Calculated properties

Compound  Space group  Method  Remark  Result
orthorhombic MnRuSi₂  Pmma  r²SCAN  -  volume-specific absorption cross-section σ_abs/V of a small sphere in H₂O (400–700 nm) 12 μm²/μm³; volume-specific absorption cross-section σ_abs/V of a small sphere in H₂O (700–1350 nm) 8.7 μm²/μm³
orthorhombic Sc₂Nb₃Ge₃  Amm2  r²SCAN  -  atomic volume 18.0 A^3/atom
tetragonal LaCuGa₃  I4̄m2  r²SCAN  -  nearest-neighbour Ga–Ga distance 2.52 Å; nearest-neighbour bond length d(Cu–Ga) 2.53 Å; nearest-neighbour bond length d(La–Ga) 3.26 Å
hexagonal Rb₆CaO₄  P6₃mc  r²SCAN shifted to the HSE06 gap  -  static index of refraction (electronic only) 1.76; optical dielectric constant 3.09; refractive index at 589 nm 1.81; Δn(λ → ∞) 0.020; optical anisotropy Δn (589 nm) 0.026; Abbe no. 18
monoclinic C₁₆H₁₂FeN₈  C2/c  r²SCAN+rVV10  -  H 1s orbital occupancy per atom 0.6; occupied H 1s band centre relative to the VBM -6.37 eV
triclinic C₁₀H₁₂N₂O₄S  P1̄  r²SCAN+rVV10  -  N 2p orbital occupancy per atom 3.8; occupied N 2p band centre relative to the VBM -4.75 eV; S 3p orbital occupancy per atom 3.8; occupied S 3p band centre relative to the VBM -2.76 eV
AgNb3S6  P63/mcm  r²SCAN  -  bare plasma frequency ωpl 2.49 eV; square root of the mean-square Fermi velocity 2.87 ×10⁵ m/s; ρλ 23.8 ×10⁻¹⁶ Ω m²; min. plasma freq. 0.92 eV; largest principal value of ωp 2.98 eV; figure of merit ρλ along the optimal transport axis 16.8 ×10⁻¹⁶ Ω m²
trigonal Ca₂Au₆Ga  P3̄m1  r²SCAN  -  computed E_gap 0.00 eV
Ca2BN  C2/m  r²SCAN+rVV10  -  unscreened Drude plasma energy 2.87 eV; lowest principal unscreened plasma frequency 1.95 eV; lowest-energy plasmon 2.91 eV; transparency bandwidth above the plasmon resonance 0.05 eV; plasmonic quality factor −ε1/ε2 at 633 nm 0.19; solar absorptance of an opaque sample 52 %
BaSc2P2  P-3m1  r²SCAN+rVV10  -  average volume of barium atoms by Bader partitioning 28.8 Å^3; average volume of scandium atoms by Bader partitioning 13.4 Å^3; average volume of phosphorus atoms by Bader partitioning 36.5 Å^3
orthorhombic BaAgScTe₂Se  Cmcm  r²SCAN+rVV10  -  scandium electric field gradient (Vzz) 1.41 ×10²¹ V/m²; Sc quadrupolar asymmetry parameter ηQ 0.23; absolute value of eQV_zz/h at the scandium nucleus 7.49 MHz; highest nuclear quadrupole resonance frequency of scandium 1.60 MHz; tellurium electric field gradient (Vzz) 8.35 ×10²¹ V/m²; Te quadrupolar asymmetry parameter ηQ 0.74
monoclinic KRaSiO₃(OH)  P2₁  r²SCAN  -  average net Bader charge per K atom 0.85 e; average net Bader charge per Ra atom 1.68 e; average net Bader charge per H atom 0.62 e; average net Bader charge per Si atom 3.29 e; average net Bader charge per O atom -1.61 e
monoclinic NaAg₂OsBr₈  P2/m  r²SCAN+rVV10  -  nearest-neighbour bond length d(Os–Br) 2.48 Å; nearest-neighbour bond length d(Ag–Br) 2.67 Å; nearest-neighbour bond length d(Na–Br) 2.87 Å
monoclinic LaYAu₄  C2/m  r²SCAN  -  K0 70 GPa
tetragonal SrRh₄In₂Ge₄  I4̄2m  r²SCAN  metallic, and in good metals electrons carry most of the heat  bulk modulus divided by modulus of rigidity 1.86; longitudinal wave velocity 5.15 km/s; transverse sound velocity 2.88 km/s; average speed of sound 3.20 km/s; Debye temperature θD 357 K; minimum lattice thermal conductivity 0.85 W m-1 K-1
CaLa4Al2  R-3m  r²SCAN  -  bare plasma frequency ωpl 2.53 eV; square root of the mean-square Fermi velocity 3.31 ×10⁵ m/s; ρλ 26.3 ×10⁻¹⁶ Ω m²; min. plasma freq. 2.34 eV; largest principal value of ωp 2.63 eV; figure of merit ρλ along the optimal transport axis 25.0 ×10⁻¹⁶ Ω m²
TaMnSi  Pnma  r²SCAN  -  worst-axis resistivity scaling figure of merit ρ0 × λ 38.2 ×10⁻¹⁶ Ω m²; transport spin polarisation -31 %
CsCu4Se3  P4/mmm  r²SCAN  -  computed E_gap 0.00 eV
BiFe2InO6  R3  r²SCAN+U shifted to the HSE06 gap  -  refractive index perpendicular to the c axis at 589 nm 2.57; c-axis refractive index at 589 nm 2.44
tetragonal Y₅PtGa₂  I4/mcm  r²SCAN  -  reflectivity for light of wavelength 450 nm 41 %; reflectivity for light of wavelength 550 nm 54 %; reflectivity for light of wavelength 633 nm 58 %; reflectivity for light of wavelength 650 nm 59 %
tetragonal Ca₂MgIr₄Ge₃  P4̄m2  r²SCAN  -  E_f -0.68 eV per atom
tetragonal Sc₂Al₂Ge₂C  I4/mmm  r²SCAN  -  scandium electric field gradient (Vzz) -3.74 ×10²¹ V/m²; Sc quadrupolar asymmetry parameter ηQ 0.00; absolute value of eQV_zz/h at the scandium nucleus 19.9 MHz; highest nuclear quadrupole resonance frequency of scandium 4.27 MHz; aluminum electric field gradient (Vzz) -4.41 ×10²¹ V/m²; Al quadrupolar asymmetry parameter ηQ 0.54
ZnSc2Se4  Fd-3m  r²SCAN  -  zinc electric field gradient (Vzz) 0.00 ×10²¹ V/m²; scandium electric field gradient (Vzz) 0.77 ×10²¹ V/m²; Sc quadrupolar asymmetry parameter ηQ 0.00; absolute value of eQV_zz/h at the scandium nucleus 4.08 MHz; highest nuclear quadrupole resonance frequency of scandium 0.874 MHz; selenium electric field gradient (Vzz) 12.1 ×10²¹ V/m²
tetragonal La₂RhPt₃Zn₄  P4̄m2  r²SCAN  -  average volume of lanthanum atoms by Bader partitioning 21.2 Å^3; average volume of rhodium atoms by Bader partitioning 19.6 Å^3; average volume of platinum atoms by Bader partitioning 24.9 Å^3; average volume of zinc atoms by Bader partitioning 13.5 Å^3